{"compound": "YAgAs2", "space_group": "P4/nmm, no. 129", "method": "DFT (PBE)", "density [g/cm³]": 6.958, "mean distance to the nearest neighbour [Å]": 2.842, "lattice constant a [Å]": 3.995, "lattice constant c [Å]": 10.37, "mean distance from the Ag site to its 8 nearest neighbours [Å]": 2.808}
{"compound": "NbMo3S6Se2", "space_group": "Pm, no. 6", "method": "PBE+D3(BJ)", "density [g/cm³]": 5.572, "mean distance to the nearest neighbour [Å]": 2.430, "lattice constant a [Å]": 5.578, "lattice constant b [Å]": 3.221, "lattice constant c [Å]": 12.13, "β of the conventional cell [°]": 90.11}